Calculated properties

## XeF2 adsorbed on bare C54-TiSi2(001), coverage 0.64 per nm², reacted: split into Xe (on Ti) and 2 × F (on Ti), 2 Xe-F bonds opened
optB88-vdW results
remark: the thin slab distorts; the surface is metastable, as it has a lower form
shortest F-Ti bond length between adsorbate and surface: 1.81 angstrom

## adsorbed HF on clean TiN(100), coverage 0.86 per nm², reacted: split into F (on Ti) and H (on Ti), 1 F-H bond opened
RPBE results
shortest F-Ti bond length between adsorbate and surface: 1.83 angstrom